Computed values

A neutral Sr interstitial in Br4 Ra1 Sr1 in R3̄m (24-atom simulation cell) was studied in DFT (PBEsol) (remark: doubtful: the moment doesn't fit the electron count, so bands are partly filled on this k-mesh), where its net magnetic moment of the simulation cell (spin only) equals 1.75 μ_B and its largest local magnetic moment (spin contribution) equals 0.227 μ_B.
Substitutional Si on the vanadium site in L12 VRh₃ (substitution level 1/8) was studied in DFT (r2SCAN), where its substitution energy equals -0.11 eV.
Within DFT (PBEsol), a neutral vacant Hf site (15-fold site) in Hf5 Mn1 Sb2 in C2/c (32-atom simulation cell) is found to have a maximum host-atom displacement Δr_max of 0.155 Å.
Within PBEsol+DMFT, Al6 Co3 Cu2 Ir3 in Pm is found to have a calculated bandgap of 0.00 eV.
Within DFT (PBEsol), substitutional Pt on the Ge site in Ge1 Mn3 in Pm3̄m (substitution level 1/8) is found to have a DOS near E_F (about ±0.4 eV) of 1.172 states/eV per atom, a spin polarization ratio near the Fermi energy of 37.37 %, a net magnetic moment of the simulation cell (spin only) of 36.97 μ_B and a largest local magnetic moment (spin contribution) of 1.758 μ_B.
Within DFT (PBEsol), Li2 O3 Si1(110) surface in Cmc2₁ (t_film = 14.0 Å) is found to have an E_vac − E_CBM of 1.49 eV.
La1 P1 S1 Zn1(112̄0) surface in R3̄m (t_film = 6.5 Å) was studied in hybrid DFT (HSE06), where its calculated minimum direct band gap equals 1.986 eV.
Within DFT (PBEsol), Bi1 K1 Te2 in R3̄m is found to have a calculated minimum direct band gap of 1.263 eV.